[r2SCAN+rVV10] CH2 adsorbed on hydroxylated α-cristobalite SiO2(101) with 4.9 single Si–OH groups per nm², 0.61 intact molecules per nm² (remark: at best metastable, as a reacted form is lower in r2SCAN+rVV10): shortest bond length between an C atom of the adsorbate and an Si atom of the surface = 2.01 Å, shortest bond length between an C atom of the adsorbate and an O atom of the surface = 1.58 Å, largest C-H bond length change upon adsorption = 0.012 Å
[rev-vdW-DF2] cyclo[CCHCHCHCH] adsorbed on Ni/Si-terminated NiSi(111) precovered with 13.0 Si per nm², surface cell area 1.16 nm²: closest C(ads)–Si(surf) contact = 1.87 Å, d_max(C-C) within the adsorbate = 1.51 Å, length of the longest C-H bond within the adsorbed species = 1.10 Å
[rev-vdW-DF2] CH3C(O)CHCCH2/IrSi(011), Si-terminated, axes b < a < c: closest C(ads)–Si(surf) contact = 1.93 Å, closest C(ads)–Ir(surf) contact = 2.15 Å, closest O(ads)–Si(surf) contact = 1.69 Å, d_max(C-C) within the adsorbate = 1.55 Å, r(C–O) within the adsorbate = 1.36 Å
[rev-vdW-DF2] CH3CH2CH2 adsorbed on Si-terminated TiSi(210) (axes b < c < a): closest C(ads)–Si(surf) contact = 2.08 Å, closest C(ads)–Ti(surf) contact = 2.49 Å, closest H(ads)–Ti(surf) contact = 2.01 Å, d_max(C-C) within the adsorbate = 1.54 Å
[rev-vdW-DF2] CH3CH adsorbed on Si-terminated ZrSi2(021) (axes c < a < b): closest C(ads)–Si(surf) contact = 1.83 Å, closest C(ads)–Zr(surf) contact = 2.42 Å, r(C–H) within the adsorbate = 1.10 Å, intra-adsorbate C–C bond length = 1.52 Å
[rev-vdW-DF2] CH3C(O)CHC(CH2)O adsorbed on Ru(0001) precovered with 15.7 Si per nm², 1.59 nm² cell (remark: the search may have missed a lower arrangement of the layer): closest C(ads)–Si(surf) contact = 2.00 Å, closest O(ads)–Si(surf) contact = 1.68 Å, d_max(C-C) within the adsorbate = 1.54 Å, length of the longest C-O bond within the adsorbed species = 1.46 Å
[rev-vdW-DF2] CH3C(CH)NCCH(ads) on CoSi(100) with Co/Si termination: closest C(ads)–Si(surf) contact = 1.88 Å, closest C(ads)–Co(surf) contact = 1.90 Å, d_max(C-C) within the adsorbate = 1.51 Å, length of the longest C-N bond within the adsorbed species = 1.32 Å
[rev-vdW-DF2] CH2C(O)CHCC adsorbed on Si-terminated CoSi2(111): closest C(ads)–Si(surf) contact = 1.79 Å, closest C(ads)–Co(surf) contact = 2.02 Å, closest O(ads)–Si(surf) contact = 1.78 Å, closest O(ads)–Co(surf) contact = 2.04 Å, d_max(C-C) within the adsorbate = 1.47 Å, length of the longest C-H bond within the adsorbed species = 1.10 Å
[r2SCAN+rVV10] CF2 on clean Si(100)-p(2×2) with buckled dimers, 0.85 intact molecules per nm²: shortest bond length between an C atom of the adsorbate and an Si atom of the surface = 1.95 Å, largest C-F bond length change upon adsorption = 0.052 Å
[rev-vdW-DF2] CH3CHCH on (131)-oriented C54 TiSi2 with a mixed Si/Ti terminating layer (crystal axes chosen so that a < b < c): closest C(ads)–Si(surf) contact = 1.87 Å, closest C(ads)–Ti(surf) contact = 2.23 Å, closest H(ads)–Ti(surf) contact = 2.00 Å, length of the longest C-H bond within the adsorbed species = 1.16 Å, d_max(C-C) within the adsorbate = 1.48 Å
[rev-vdW-DF2] CCHCHC on Si-terminated NbSi2(10-12): closest C(ads)–Si(surf) contact = 1.81 Å, closest C(ads)–Nb(surf) contact = 2.40 Å, d_max(C-C) within the adsorbate = 1.44 Å, length of the longest C-H bond within the adsorbed species = 1.10 Å
[rev-vdW-DF2] HCO adsorbed on Si-terminated t-MoSi2(112): closest C(ads)–Si(surf) contact = 1.90 Å, closest C(ads)–Mo(surf) contact = 2.31 Å, closest O(ads)–Si(surf) contact = 1.69 Å, r(C–H) within the adsorbate = 1.10 Å, r(C–O) within the adsorbate = 1.42 Å
[rev-vdW-DF2] c-[CH2CHCHCHCHCH] adsorbed on Mo5Si3(110) with Si termination: closest C(ads)–Si(surf) contact = 1.95 Å, closest C(ads)–Mo(surf) contact = 2.31 Å, closest H(ads)–Mo(surf) contact = 2.13 Å, d_max(C-C) within the adsorbate = 1.56 Å, r(C–H) within the adsorbate = 1.14 Å
[rev-vdW-DF2] star-C4 adsorbed on Si-terminated tetragonal WSi2(112), star-C4: three bare carbon atoms around a fourth (remark: the surface itself rearranges): closest C(ads)–Si(surf) contact = 1.86 Å, closest C(ads)–W(surf) contact = 2.15 Å, d_max(C-C) within the adsorbate = 1.50 Å
[rev-vdW-DF2] CH2CH on Si-terminated TaSi2(10-12): closest C(ads)–Si(surf) contact = 1.83 Å, closest C(ads)–Ta(surf) contact = 2.28 Å, length of the longest C-H bond within the adsorbed species = 1.11 Å, intra-adsorbate C–C bond length = 1.48 Å
[rev-vdW-DF2] CH2CCHCCH adsorbed on Si-terminated PtSi(011) (axes b < a < c): closest C(ads)–Si(surf) contact = 1.88 Å, length of the longest C-H bond within the adsorbed species = 1.10 Å, d_max(C-C) within the adsorbate = 1.48 Å
[rev-vdW-DF2] CH3C(CH)N on Si-terminated Mo3Si(110): closest C(ads)–Si(surf) contact = 1.86 Å, closest C(ads)–Mo(surf) contact = 2.38 Å, closest N(ads)–Si(surf) contact = 1.80 Å, closest N(ads)–Mo(surf) contact = 2.08 Å, length of the longest C-H bond within the adsorbed species = 1.10 Å, d_max(C-C) within the adsorbate = 1.50 Å
[rev-vdW-DF2] C2H4 on Si-terminated NiSi2(111): closest C(ads)–Si(surf) contact = 1.95 Å, r(C–H) within the adsorbate = 1.10 Å, intra-adsorbate C–C bond length = 1.57 Å
[rev-vdW-DF2] CH2C(CH2)CCH adsorbed on Ru/Si-terminated CsCl-type RuSi(110): closest C(ads)–Si(surf) contact = 1.91 Å, closest C(ads)–Ru(surf) contact = 2.21 Å, d_max(C-C) within the adsorbate = 1.52 Å
[rev-vdW-DF2] CH3C(O)CHC(CH2)O adsorbate on Si-terminated RhSi(011) with the MnP structure (lattice axes b < a < c): closest C(ads)–Si(surf) contact = 1.99 Å, closest O(ads)–Si(surf) contact = 1.76 Å, d_max(C-C) within the adsorbate = 1.49 Å, length of the longest C-O bond within the adsorbed species = 1.34 Å
[rev-vdW-DF2] CH2NH on Si-terminated HfSi(210) (b < c < a setting): closest C(ads)–Si(surf) contact = 1.94 Å, closest N(ads)–Hf(surf) contact = 2.23 Å, r(C–H) within the adsorbate = 1.11 Å, r(C–N) within the adsorbate = 1.48 Å, r(N–H) within the adsorbate = 1.03 Å
[rev-vdW-DF2] CH2CHC on the Sc/Si-terminated ScSi(010) surface (c < a < b setting): closest C(ads)–Si(surf) contact = 1.85 Å, closest C(ads)–Sc(surf) contact = 2.49 Å, closest H(ads)–Sc(surf) contact = 2.28 Å, d_max(C-C) within the adsorbate = 1.43 Å, length of the longest C-H bond within the adsorbed species = 1.14 Å